{"formula": "trigonal Hf6NbSn2", "sg": "P31m", "xc": "MVS", "average DOS within approximately ±0.4 eV of the Fermi level [states/eV per atom]": 0.599}
{"formula": "monoclinic TaIrSi", "sg": "P21/m", "case": "Ga substituting for Si (next to 5 Ir and 4 Ta), 1 in 12", "xc": "r2SCAN+SOC", "average DOS within approximately ±0.4 eV of the Fermi level [states/eV per atom]": 0.370}